DFT (r2SCAN) gives Zn2Ga2O5 [Cmcm] a magnetic moment of 0.0 Bohr magnetons per atom. DFT (r2SCAN) predicts that ZnTe [Pnma] has a formation energy of -0.5 eV atom⁻¹. Measurements on ZnTe (F-43m) find a formation enthalpy of -30 kcal/mol (298 K). DFT (r2SCAN) predicts that ordered Sn0.5Ge0.25Si0.25 [#143] has a magnetic moment of 0.0 Bohr magnetons per atom. r2SCAN+U predicts that V7WO16 [#8] has a mean atomic volume of 10 A^3/atom.